Calculated properties

Q: What does PBEsol give for Zr2TiAu (P4/mmm, #123)?
A: The wavenumber of the lowest-lying optical phonon at the Brillouin zone centre (negative if imaginary) is 91.32 cm-1.

Task: estimate the HSE03 result for the (110) surface of ZrSnS4 (Imma, #74) (10.3-Å-thick slab).
Answer: calculated minimum direct band gap 1.766 eV

Task: estimate the LDA result for substitutional bismuth on the selenium site in GeSe2 (I-42d, #122) (1-in-32 replacement).
Answer: calculated electronic gap between occupied and empty levels 0.210 eV

Task: estimate the PBEsol result for YInN2 (Pmmm, #47).
Answer: E_f -0.88 eV/atom

Q: What does LDA give for the (110) surface of ScRh4 (I4/m, #87) (12.9-Å-thick slab)?
A: The E_vac − E_F is 5.12 eV.

Task: estimate the TM result for ordered La2YP0.5Sb2.5 (P-1, #2) (remark: doubtful: it includes the strain energy of another functional's geometry).
Answer: E_f -1.29 eV/atom

Q: What does vdW-DF3-opt1 give for TiPdGe (P-62m, #189)?
A: The electronic DOS in a window of about ±0.4 eV centered on the Fermi energy is 0.629 states/eV per atom.

Q: What does r2SCAN give for the (010) surface of AlNbO4 (C2/c, #15) (10.1-Å-thick slab)?
A: The E_vac − E_VBM is 7.25 eV.

Task: estimate the HSEsol result for the (10-10) surface of In5Sn (R32, #155) (9.9-Å-thick slab).
Answer: calculated E_gap 0.00 eV

Q: What does HSE03 give for the (100) surface of ScNi2P2 (I4/mmm, #139) (5.6-Å-thick slab)?
A: The calculated E_gap is 0.00 eV.

Q: What does DSH give for substitutional arsenic on the sulfur site in Rb3TaS2Se2 (Fmm2, #42) (25% As-doped) (remark: doubtful)?
A: The calculated widest DOS gap near the Fermi level E_F is 2.001 eV.

Task: estimate the PET-OMAD-S (machine-learned potential) result for ordered Sb2Se0.5Te2.5 (Imm2, #44).
Answer: average volume per atom 29.8 A^3/atom